compound & space group & theory & 400–700 nm absorption cross section per volume of a sphere in water in the small-particle limit [μm²/μm³] & 700–1350 nm absorption cross section per volume of a sphere in water in the small-particle limit [μm²/μm³] \\
\hline
V4TaHf & F-43m, cubic & r2SCAN & 9.7 & 4.0 \\
PdLaCa & P21/c, monoclinic & r2SCAN & 29 & 6.8 \\
MnSrN3 & Cmcm, orthorhombic & r2SCAN & 22 & 6.7 \\
Rh5TiSc2Si2 & P4/mbm, tetragonal & r2SCAN & 12 & 4.9 \\